At the RPBE//r2SCAN+rVV10 level, the reaction O(surface) + H2S(g) → S(surface) + H2O(g) on initially bare MgO(100) after replacing 0.7 O per nm² with S (cell area 1.41 nm²) (remark: not checked against measurements) shows an average reaction energy from zero to this coverage of 0.27 eV.